{"formula": "LaZn3P3", "sg": "P63/m", "xc": "DFT-r2SCAN", "remark": "has imaginary modes", "static dielectric constant": 20.3}
{"formula": "La2O2Se", "sg": "P63/mmc", "case": "at 600 K", "xc": "DFT-r2SCAN", "cutoff frequency for 50% of the phonon heat transport in 100 nm grains [cm⁻¹]": 79, "cutoff frequency for 90% of the phonon heat transport in 100 nm grains [cm⁻¹]": 133}
{"formula": "BaI₂·2H₂O", "sg": "No. 15", "xc": "DFT-r2SCAN", "vibrational contribution to the free energy at 50 K [meV/atom]": 153, "vibrational contribution to the free energy at 100 K [meV/atom]": 149, "vibrational contribution to the free energy at 200 K [meV/atom]": 132, "vibrational contribution to the free energy at 298 K [meV/atom]": 107, "vibrational contribution to the free energy at 600 K [meV/atom]": 2, "vibrational contribution to the free energy at 1000 K [meV/atom]": -185}
{"formula": "MnRhTeO6", "sg": "P-31c", "case": "at 600 K", "xc": "r2SCAN+U", "median mean free path of heat-carrying phonons [nm]": 17, "median group speed of heat-conducting phonon modes [km/s]": 3.1, "median τph (heat carriers) [ps]": 4.4}